Simulation summary

Within PBEsol, cuprous chromite (space group C2/m) is found to have a shortest Cr–X distance (X in the first shell) of 1.971 Å and a largest Cr–ligand distance in the first coordination shell of 1.973 Å.